Calculated properties

IrAuCd₂In₂ (space group P4/mmm, no. 123)
functional: HSE12s
N(E) within ~0.4 eV of E_F: 0.394 states/eV per atom

PbGe₁₄Si (space group P3m1, no. 156)
functional: PBEsol
N(E) within ~0.4 eV of E_F: 0.120 states/eV per atom